crystal, space group, theory, remark, E_f [eV/atom]
MnAu4, "I4/m, #87", r²SCAN+rVV10, -, -0.21
NiWF6, "R-3, #148", PBEsol, -, -2.10
Ca2RhAgGa, "Imm2, #44", AM05, doubtful: it includes the strain energy of another functional's geometry, -0.45
LiTiPtAl, "F-43m, #216", PBEsol, -, -0.86
ordered Ba0.5Sr1.5MgAsP, "Cm, #8", r2SCAN, -, -1.24
ordered Cd0.25Hg0.25Zn0.5Te0.5Se0.5, "Cm, #8", r2SCAN, -, -0.54
Ba5Sb2OTe, "P4/mmm, #123", r²SCAN+rVV10, -, -1.85
ordered Mg0.5Cd0.5Mn2Te3, "P3m1, #156", optB88-vdW, not the ground state; doubtful: it includes the strain energy of another functional's geometry, -0.20
NbHf2SiC4, "P3m1, #156", PBEsol, -, -0.05
Lu2NBi, P4/nmm, HSE06, -, -1.38
Cu2HgSnSe2Te2, Fmm2, r2SCAN, -, -0.25
ScPt6Al, "P4/mmm, #123", r2SCAN, -, -0.93
Y3O4I, "P4/mmm, #123", r2SCAN, -, -3.47
ordered Mg0.5Cd0.25Zn0.25Te, "P-4m2, #115", HSE06, doubtful: it includes the strain energy of another functional's geometry, -0.81
TiMo2Sb, P42/mmc, r2SCAN, -, -0.21
SrCa2S3, "P-3m1, #164", r2SCAN, -, -2.45
Cd4SeSPo2, I-4, PET-MAD-S 1.6 (machine-learned potential), -, -0.56
LaRuNAs, "P4/nmm, #129", HSE06, -, -0.98
Sc2AgGa3, "P3m1, #156", PBEsol, -, -0.57
Ru2CoAl3, "P-3m1, #164", LDA, -, -0.65
ordered Li0.2K0.4Rb0.4F, "C2/m, #12", r²SCAN+SOC, -, -2.84
ordered Rb0.5Cs0.5YSe2, "P-6m2, #187", PET-OMAD-S (machine-learned potential), -, -1.76
CaCuSn, "P4/nmm, #129", r²SCAN+SOC, -, -0.47
SnGe7Si4, "P1, #1", PBEsol, doubtful: it relaxed to a cell whose proportions differ from the given one's by over 8%, 0.03
Y2ScGa6, "P6/mmm, #191", LDA, doubtful: it includes the strain energy of another functional's geometry, -0.66
TiRu2NiAl2, "Cmmm, #65", PET-OMat-S (machine-learned potential), -, -0.71
Ti3Ru3BP2, "P-62m, #189", HSE06, doubtful: it includes the strain energy of another functional's geometry, -1.10
Ba2CaB2Te2Se4, "P-1, #2", PBEsol, -, -0.99
KLi2AsS4, "I-42m, #121", HSE06, -, -0.96
NbLiCu4, "F-43m, #216", PBEsol, -, 0.13
Sn6SiS8, "F-43m, #216", rVV10, -, -0.52
NbPt, "P2/m, #10", r2SCAN, -, -0.71